Computed values

When the complex formed by a Be substitutional on Ga and antisite As on the Ga sublattice (Be$_\text{Ga}$–As$_\text{Ga}$) in zinc blende GaAs (F$\bar{4}$3m, No. 216) (defect charge 0, Cs point symmetry) is calculated with HSE06 at r2SCAN's lattice, the Be–As separation averaged over 4 neighbours of the defect's beryllium atom (64-site supercell, single-k-point sampling) is 2.276 Å.